Compound, Symmetry, System, Functional, Remark, Defect formation energy [eV]
Na₂Nb₂Se₃S, #156, "neutral S self-interstitial (Sᵢ), 32-atom cell, from the pure elements", HSE, -, 1.9
Co₂PdNi, #187, "neutral C interstitial (Cᵢ), 36-atom cell, from the pure elements", SCAN+rVV10, doubtful: it includes the strain energy of another functional's geometry, 0.4
InGa₅AlAs₇, #160, "neutral As vacancy (VAs) (site 7 of 7), 42-atom cell, from the pure elements", rMS-RPBEl, doubtful: it includes the strain energy of another functional's geometry, 3.2
BaSrZnAs₂, #36, "neutral antisite Sr on the Ba sublattice (SrBa), 30-atom cell, from the pure elements", r²SCAN-L, doubtful: it includes the strain energy of another functional's geometry, 0.2
Ti₃Co₅B₂, #127, "neutral Ti vacancy (VTi) (8-fold site), 40-atom cell, from the pure elements", BLYP, doubtful: it includes the strain energy of another functional's geometry, 1.7
Nb₄InSiC₂, #187, "neutral antisite Si on the In sublattice (SiIn), 32-atom cell, from the pure elements", HSE, doubtful: it includes the strain energy of another functional's geometry, 0.4
MgSe₂, #58, "neutral Mg vacancy (VMg), 24-atom cell, Se-rich", PBEsol+D3(BJ), doubtful: it includes the strain energy of another functional's geometry, 2.0
YSc₄Ir₅, #123, "neutral antisite Y on the Sc sublattice (YSc) (8-fold site), 40-atom cell, from the pure elements", PET-OMAD-S (machine-learned potential), -, 0.8
PdV₂S₂Se₄, #12, "neutral vanadium vacancy (Vac_V), 27-atom cell, from the pure elements", rVV10, -, 3.9
Zr4N5, C2/m, "neutral N vacancy (6-fold site), 27-atom cell, N-rich", r²SCAN, -, 4.1
Re2SeTe3, P-1, "neutral Re interstitial, 36-atom cell, from the pure elements", rVV10, -, 4.1
ScIn₆GaN₈, #6, "neutral In vacancy (VIn) (site 5 of 6), 32-atom cell, from the pure elements", SevenNet-l3i5 (machine-learned potential), -, 6.2
PtNi3O6, R3, "neutral Cu interstitial, 40-atom cell, from the pure elements", GGA-PBEsol, doubtful: the cell isn't fully relaxed, 2.5
CaNi₅Al₇, #44, "neutral antisite Al on the Ni sublattice (AlNi) (next to 6 Al and 4 Ni), 26-atom cell, from the pure elements", PET-OMat-S (machine-learned potential), -, -0.1
BaAu₂AlSn, #129, "neutral antisite Sn on the Au sublattice (SnAu) (4-fold site), 30-atom cell, from the pure elements", HSE, doubtful: it includes the strain energy of another functional's geometry, 0.4
BaSrSe₂O₆, #148, "neutral O self-interstitial (Oᵢ), 30-atom cell, from the pure elements", HSE, -, -0.9
Sc8GeAs5, I-4, "neutral As vacancy (site 2 of 2), 28-atom cell, from the pure elements", rMS-RPBEl, doubtful: it includes the strain energy of another functional's geometry, 3.6
Sr₅Au₂Sn₅, #12, "neutral antisite Sr on the Sn sublattice (SrSn) (8-fold site), 36-atom cell, from the pure elements", HSE, doubtful: it includes the strain energy of another functional's geometry, 1.1
BeLa₃CrS₇, #173, "neutral S vacancy (VS) (site 3 of 3), 24-atom cell, from the pure elements", TM, not the ground state; doubtful: it includes the strain energy of another functional's geometry, 3.3
FePtPdNi5, Pmmm, "neutral Ni vacancy (next to 2 Fe, 8 Ni and 2 Pt), 32-atom cell, from the pure elements", GGA-PBEsol, -, 1.9
Mo₅Se₈Te₂, -, "neutral antisite Te on the Se sublattice (TeSe) (site 4 of 8) in a sheet, 30-atom cell, from the pure elements", DFT-LDA, doubtful: it includes the strain energy of another functional's geometry, 0.6
LaNiCu₁₁, #2, "neutral antisite Ni on the Cu sublattice (NiCu) (next to 8 Cu and 2 Ni), 26-atom cell, from the pure elements", r²SCAN, -, 0.0
Ge₅Si₇C₄, #1, "neutral Si vacancy (VSi) (site 1 of 7), 32-atom cell, from the pure elements", r²SCAN, doubtful: a label or description may not fit the structure that was computed, 0.6
Ir5RhAl6, Cmmm, "neutral N interstitial, 36-atom cell, from the pure elements", r²SCAN, -, 3.5
MgHgZnS₃, #156, "neutral Zn vacancy (VZn) (site 2 of 2), 48-atom cell, from the pure elements", SevenNet-0 (machine-learned potential), -, 3.1
Y₂Sc₃AlN₆, #5, "neutral Y vacancy (VY) (site 1 of 2), 48-atom cell, from the pure elements", DFT-LDA, doubtful: it includes the strain energy of another functional's geometry, 9.1
Au₂Cu₄Sn₃Bi₃, #156, "neutral Cu vacancy (VCu) (site 1 of 4), 36-atom cell, from the pure elements", DFT-LDA, doubtful: it includes the strain energy of another functional's geometry, 0.4
ZnIn5Te8, C2, "neutral In vacancy (site 1 of 4), 28-atom cell, from the pure elements", HSE, doubtful: it includes the strain energy of another functional's geometry, 0.6
Sr2CuB2O6, P21/c, "neutral Cu-on-Sr antisite, 44-atom cell, from the pure elements", SevenNet-l3i5 (machine-learned potential), -, 6.6
Sr₃TiRuO₇, #107, "neutral Sr vacancy (VSr) (site 1 of 3), 48-atom cell, from the pure elements", HSE, doubtful: it includes the strain energy of another functional's geometry, 5.2
LaPd₄B, #191, "neutral antisite Pd on the La sublattice (PdLa) (6-fold site), 36-atom cell, from the pure elements", PET-MAD-S 1.6 (machine-learned potential), -, 3.9
CaPd6Cu6, C2/m, "neutral Pd-on-Cu antisite (site 2 of 2), 26-atom cell, from the pure elements", r²SCAN, -, 0.2